Computed values

- Hf4SSe6Te [P3m1], +3% uniaxial strain along [1-100]: PBE+D3(BJ) average transverse strain -0.523 %
- C2PbSi [P3m1]: DFT-PBE (remark: doubtful) ε_∞ (isotropic average) 10.38, directionally averaged long-wavelength refractive index 3.222
- α-quartz SiO2 [P3221], -3.6% uniaxial strain along [0001]: SevenNet-l3i5+D3(BJ) (machine-learned potential) energy relative to the unstrained structure 5.290 meV per atom, uniaxial stress (+ tensile, − compressive) -3.736 GPa
- HfO3Zn [R3c]: DFT-PBEsol single-crystal elastic constant C13 129.3 GPa, single-crystal elastic constant C33 258.9 GPa, single-crystal elastic constant C44 80.14 GPa, ν_H 0.316, v_L (polycrystal) 5.891 km/s, v_t (polycrystal) 3.056 km/s